Calculated properties

Crystal  Symmetry  System  Functional  Remark  Result
NaCl-type GaN with Yb substituting 8.33% of the cations  -  fully relaxed Ga44Yb4N48 supercell, one special quasi-random structure  DFT-PBEsol  the same calculation in r2SCAN+rVV10 missed its lab check  energy relative to the wurtzite phase 711.5 meV per formula unit
Zr5Pd9P7  Amm2  r2SCAN structure, axes a < c < b  r2SCAN + spin-orbit coupling  -  ρ₀λ product along a (constant mean free path approximation) 52.7 ×10⁻¹⁶ Ω m²; ρλ along the b axis at constant λ 86.7 ×10⁻¹⁶ Ω m²; ρ₀λ product along c (constant mean free path approximation) 44.5 ×10⁻¹⁶ Ω m²; ρ_0λ from the directionally averaged conductivity in the constant-mean-free-path approximation 56.6 ×10⁻¹⁶ Ω m²
β-Si3N4  P6_3/m  arsenic replacing nitrogen (As_N), N site with 3 Si ligands, mean bond length 1.74 Å, net spin moment 0 μB when the charge is 0 and 1 μB when it is -1  DD-r2SCAN  one charge is never the lowest (negative U)  trap level E_t − E_v (0/-1) 5.77 eV; trap depth E_c − E_t (0/-1) 1.18 eV
amorphous oxide of In and Ga in the atomic ratio 1:1  -  O atom (bonded to 3 In and 1 Ga; 2.90 Å from the defect) at interstitial H (charge -1; as H on metal; nearest metals In at 1.8 Å, Ga at 2.7 Å, In at 2.8 Å, Ga at 2.9 Å and Ga at 3.1 Å)  DFT-r2SCAN  not checked against measurements; a learned potential made the glass; usually not the lowest form at this charge; without the cell's charged background, about 0.2 eV higher per unit of positive charge; with the core hole its sign may differ  O 1s binding energy shift in the initial-state approximation, relative to the O mean in the pristine film -0.17 eV; O 1s BE shift (initial state only, same atom, defective minus pristine) -0.16 eV